DFT results

orthorhombic MoP2 (molybdenum diphosphide) (space group Cmc2_1), biaxially strained by +2% in the (100) plane / LDA / DOS within ~0.2 eV of EF: 0.164 states/eV per atom / energy relative to the unstrained structure: 14.40 meV per atom / average in-plane normal stress (+ tensile, − compressive): 7.943 GPa